DFT results

terbium-doped HfO2 in the polar Pca2_1 phase, Tb on 18.8% of cation sites with compensating V_O on 4.69% of O sites, fully relaxed, single Hf26Tb6O61 SQS / r²SCAN+rVV10 (remark: the polar phase is strongly distorted) / volume per cation 34.17 Å3 / mean polar off-site displacement of the anion sublattice from fluorite 0.147 Å
layered hexagonal (held flat) Zn0.67Mg0.33O with Ga on 4.17% of the cation sites and compensating vacancies on 2.08% of the cation sites, stress-free, one quasi-random Zn29Mg16Ga2O48 cell / r²SCAN+rVV10 / volume per cation 22.10 Å3 / axial ratio 1.258
magnesium- and titanium-codoped wurtzite GaN, with 8.33% and 8.33% of cation sites occupied, respectively, (0001) layer under equibiaxial strain of +2%, one Ga40Mg4Ti4N48 special quasi-random cell, domain-wall-free polarity inversion through the h-BN-like layered structure / r²SCAN+rVV10 / VTS per cation 21.97 Å3 / (c/a)_TS 1.453 / calculated E_gap (at the transition state) 1.83 eV
sodium and scandium co-doped ZnO, rocksalt phase, at 8.33% and 8.33% of the cation sites, respectively, fully relaxed, single Zn40Na4Sc4O48 SQS / r²SCAN+rVV10 / volume per cation 19.75 Å3
vacancy-compensated, anion-doped Pca2₁ Hf0.5Zr0.5O2 with N on 3.12% of anion sites and 1.56% of O sites empty, (111) layer under equibiaxial strain of +2%, one Hf16Zr16O61N2 special quasi-random cell, domain-wall-free switching with interchange of spacer and polar sublayers / r²SCAN+rVV10 / VTS per cation 34.23 Å3 / calculated E_gap (at the transition state) 3.50 eV
Pca2₁ Hf0.25Zr0.75O2 with 3.12% Ti on the cation sites, cell relaxed to zero stress, single Zr24Hf7TiO64 SQS, all units switched together via the tetragonal structure / r²SCAN+rVV10 / VTS per cation 33.69 Å3 / calculated E_gap (at the transition state) 3.70 eV
polar orthorhombic (Pca21) HfO2 with La on 3.12% of the cation sites and P on 3.12% of the cation sites, stress-free, one quasi-random Hf30LaPO64 cell, uniform polarization reversal with the polar and spacer layers swapping roles / r²SCAN+rVV10 (remark: another path to the same state is lower) / VTS per cation 36.17 Å3 / calculated E_gap (at the transition state) 4.40 eV
Sn-doped rocksalt ZnO with Sn on 2.08% of cation sites and charge-compensating cation vacancies on 2.08%, fully relaxed, single Zn46SnO48 SQS / r²SCAN+rVV10 / volume per cation 19.34 Å3
polar orthorhombic (Pca21) ZrO2, clamped to the polar phase's (011) plane at +2% biaxial strain, in its own lowest orientation / r²SCAN+rVV10 / volume per cation 34.72 Å3 / average in-plane stress (positive = tensile, negative = compressive) 6.5 GPa
polar orthorhombic (Pca21) Hf0.5Zr0.5O2 with Al on 6.25% of the cation sites and F on 3.12% of the anion sites, fully relaxed, single Hf15Zr15Al2O62F2 SQS / r²SCAN+rVV10 / volume per cation 33.36 Å3 / mean polar off-site displacement of the anion sublattice from fluorite 0.252 Å
HfO2:(Al,Ta) in the polar Pca2₁ phase, on 6.25% and 6.25% of cation sites respectively, epitaxially strained to the (001) plane of the polar phase at 0% biaxial strain, in its own lowest-energy orientation, single Hf28Al2Ta2O64 SQS / r²SCAN+rVV10 / volume per cation 32.71 Å3 / average in-plane stress (positive = tensile, negative = compressive) 0.0 GPa
tetragonal P42/nmc Hf0.25Zr0.75O2 with Ga substituting 12.5% of the cation sites and charge-compensating vacancies on 3.12% of the O sites, fully relaxed, single Zr21Hf7Ga4O62 SQS / r²SCAN+rVV10 (remark: the tetragonal cell is distorted, and is tetragonal only on average) / volume per cation 33.07 Å3
magnesium- and tungsten-codoped wurtzite AlN, with 12.5% and 4.17% of cation sites occupied, respectively, fully relaxed, one Al40Mg6W2N48 SQS, lowest unconstrained polarization switching pathway found for 48 f.u. / r²SCAN+rVV10 / VTS per cation 21.95 Å3 / (c/a)_TS 1.599 / calculated E_gap (at the transition state) 1.56 eV
layered hexagonal (held flat) AlN with Zn on 8.33% of the cation sites and Hf on 8.33% of the cation sites, clamped to the wurtzite phase's (0001) plane at -3% biaxial strain, one quasi-random Al40Zn4Hf4N48 cell / r²SCAN+rVV10 / volume per cation 19.43 Å3 / axial ratio 1.556 / average in-plane stress (positive = tensile, negative = compressive) -48.6 GPa
zinc blende ZnO with Ga on 12.5% of the cation sites and compensating vacancies on 6.25% of the cation sites, stress-free, one quasi-random Zn39Ga6O48 cell / r²SCAN+rVV10 / volume per cation 23.27 Å3
Pca2₁ ZrO2 with 12.5% Ce on the cation sites, (001) layer under equibiaxial strain of 0%, one Zr28Ce4O64 special quasi-random cell, domain-wall-free switching through Pbcm with oxygen displaced across the cation layers / r²SCAN+rVV10 / VTS per cation 34.02 Å3 / calculated E_gap (at the transition state) 2.27 eV
ZrO2:(Ge,Ti) in the polar Pca2₁ phase, on 3.12% and 3.12% of cation sites respectively, mechanically free, single SQS configuration Zr30GeTiO64, uniform polarization flip, spacer layers turn polar and polar layers turn into spacers / r²SCAN+rVV10 / VTS per cation 33.85 Å3 / calculated E_gap (at the transition state) 3.66 eV
antipolar orthorhombic (Pbca) Hf0.5Zr0.5O2 with Sc on 12.5% of the cation sites and compensating vacancies on 3.12% of the O sites, clamped to the polar phase's (111) plane at +2% biaxial strain, in its own lowest orientation, one quasi-random Hf14Zr14Sc4O62 cell / r²SCAN+rVV10 / volume per cation 34.00 Å3 / average in-plane stress (positive = tensile, negative = compressive) 6.4 GPa
B1-phase ZnS with Ca occupying 41.7% of cation sites, fully relaxed, single Zn28Ca20S48 SQS / r²SCAN+rVV10 / volume per cation 39.68 Å3
calcium- and zirconium-codoped wurtzite AlN, with 16.7% and 16.7% of cation sites occupied, respectively, (0001) epitaxial film, -2% biaxial strain, alloy modeled by one Al32Ca8Zr8N48 SQS, polarization reversal of 48 formula units along the lowest path found without constraints / r²SCAN+rVV10 / VTS per cation 23.86 Å3 / (c/a)_TS 1.621 / calculated E_gap (at the transition state) 1.97 eV
ZB Zn0.67Mg0.33O containing indium dopants on 12.5% of cation sites and compensating cation vacancies at a site fraction of 6.25%, fully relaxed, single Zn23Mg16In6O48 SQS / r²SCAN+rVV10 / volume per cation 23.82 Å3
magnesium- and titanium-codoped wurtzite AlN, with 8.33% and 8.33% of cation sites occupied, respectively, (0001) layer under equibiaxial strain of -1%, one Al40Mg4Ti4N48 special quasi-random cell, domain-wall-free polarity inversion through the h-BN-like layered structure / r²SCAN+rVV10 / VTS per cation 18.73 Å3 / (c/a)_TS 1.430 / calculated E_gap (at the transition state) 1.35 eV
magnesium- and silicon-codoped wurtzite AlN, with 8.33% and 8.33% of cation sites occupied, respectively, (0001) epitaxial film, +2% biaxial strain, alloy modeled by one Al40Mg4Si4N48 SQS, polarization reversal of 48 formula units along the lowest path found without constraints / r²SCAN+rVV10 / VTS per cation 21.67 Å3 / (c/a)_TS 1.569 / calculated E_gap (at the transition state) 3.50 eV
Pbcn Hf0.5Zr0.5O2, epitaxially strained to the (011) plane of the polar phase at +3% biaxial strain, in its own lowest-energy orientation, single Hf16Zr16O64 SQS / r²SCAN+rVV10 / volume per cation 36.97 Å3 / average in-plane stress (positive = tensile, negative = compressive) 0.8 GPa